- Ba$_{3}$Au$_{2}$Si$_{4}$ (C2/m): r²SCAN electronic density of states N(E$_{F}$) with SO coupling 0.62 per eV per atom
- Rb$_{4}$KHg$_{3}$F$_{12}$ (Im-3m): r²SCAN electronic density of states N(E$_{F}$) with SO coupling 0.30 per eV per atom
- Cs$_{2}$Rb$_{4}$Au$_{2}$O (I4/mmm): r²SCAN electronic density of states N(E$_{F}$) with SO coupling 0.67 per eV per atom
- Ac$_{2}$Sc$_{2}$Ge$_{2}$C (I4/mmm): r²SCAN electronic density of states N(E$_{F}$) with SO coupling 0.07 per eV per atom
- Sr$_{2}$PdAuSb$_{2}$ (P-6m2): r2SCAN+rVV10 electronic density of states N(E$_{F}$) with SO coupling 0.23 per eV per atom
- CrFe$_{3}$Ir$_{4}$ (I4/mmm): r²SCAN electronic density of states N(E$_{F}$) with SO coupling 0.61 per eV per atom, cohesive energy per atom with spin-orbit coupling (SOC) 5.54 eV per atom
- PdPtSn (P21/m): r²SCAN electronic density of states N(E$_{F}$) with SO coupling 0.27 per eV per atom
- AcAm$_{3}$N$_{4}$ (Cmmm): r²SCAN electronic density of states N(E$_{F}$) with SO coupling 0.96 per eV per atom